Calculated properties

| crystal | case | theory | remark | pre-modification mean ICOHP of the back bonds to S that survive, at surface Mo that becomes bonded to 3 added O [eV] | final-state average ICOHP of the unbroken back bonds to S of surface Mo atoms having 3 added O neighbours [eV] |
|---|---|---|---|---|---|
| monolayer MoS2, after replacing 11.5 S per nm² by O | 1.40 nm² cell | r2SCAN+rVV10 | from a provisional projection | -3.46 | -3.48 |